[PBEsol on HSE06 geometries] diamond cubic Si [Fd-3m], As on Si's site next to Zn on Si's site, charge 0, spin 1/2, about Cs symmetry, nucleus: Si with 4 Si at 2.35 to 2.36 Å, 3.81 Å from the atom with the most spin, mean of 2 alike, the lower in isotropic coupling's size of 2 such (remark: the isotropic part lacks core polarization): Fermi-contact hyperfine coupling a for silicon-29 = -4.52 MHz, axial component b of the ²⁹Si hyperfine tensor (A∥ = a + 2b) = -2.12 MHz